Q: What does MS-B86bl give for neutral vanadium on the W site in W₂VSnS₈ (space group Imm2, No. 44) (supercell of 24 atoms)?
A: The density of states within about 0.4 eV of the Fermi energy is 0.326 states/eV per atom, the spin polarization near the Fermi level is 22.39 %, the net spin magnetic moment per cell is 2.513 μB and the largest on-site spin moment is 1.279 μB.

Q: What does LDA give for Ti4H3F5 (space group P-43m)?
A: The volume is 9.2 Å^3/atom.

Q: What does HLE16 give for a (100) slab of SrCuNiF₆ (space group C2, No. 5) (film 10.8 angstroms in thickness)?
A: The magnetic moment per atom is 0.33 μB/atom.

Q: What does r2SCAN+SOC give for RbK₂P (space group Fm3̄m, No. 225)?
A: The volume is 31.8 Å^3/atom.

Q: What does HSE06 give for a Br substitutional on Te (4-fold site) in Pd₃Te₄ (space group C2/m, No. 12) (1-in-16 replacement)?
A: The density of states within about 0.4 eV of the Fermi energy is 0.418 states/eV per atom.

Task: estimate the r2SCAN result for Hf substituting for Ca (site 2 of 2) in two-layer pseudowollastonite (CaSiO3) (space group C2/c) (1 in 6) (remark: doubtful: two programs disagree under PBEsol).
Answer: largest on-site spin moment 0.625 μB

Q: What does PET-MAD-S 1.6 (machine-learned potential) give for neutral Mg on the Pd site in BaMg₄Pd (space group Pmma, No. 51) (24-atom simulation cell, with respect to the elemental phases)?
A: The E_f is 2.05 eV.

Task: estimate the HSE06 result for Cl substituting for S (site 4 of 7) in In8SeS7 (space group Pm) (1 in 14).
Answer: substitution energy 0.80 eV